Computed values

According to LAK on r2SCAN geometries, an In atom (neighbours O at 2.06, 2.07, 2.09 and 2.36 Å; H at 1.78 Å; nearest metal Zn at 2.97 Å; 1.78 Å from the defect) at an O vacancy holding two H (charge 0; as two H on metals; the missing O was bonded to 2 In and 2 Zn; nearest metals In at 1.9 Å, In at 2.2 Å, Zn at 2.3 Å, Zn at 2.3 Å and Ga at 3.4 Å) in amorphous InGaZnO4 of low density (5.24 g/cm³) (remark: such values missed their lab check, which had only other elements; a learned potential made the glass) has a ¹¹⁵In quadrupolar coupling constant C_Q of -240 MHz and an electric field gradient asymmetry parameter of 0.33.